{"formula": "N_O point defect close to the interface of amorphous HfO₂ on amorphous InGa₃Zn₂O₈", "case": "2.3 Å deep in a-InGa₃Zn₂O₈, measured from interface 1", "xc": "TASK", "remark": "one site in one model; shallow levels aren't counted; includes a wider rearrangement of the stack; a more oxidized form may be more stable; its depth differs with its charge", "stable charge with the Fermi level at the VBM of amorphous InGa3Zn2O8 [e]": 5, "stable charge with the Fermi level at the CBM of amorphous InGa3Zn2O8 [e]": -1}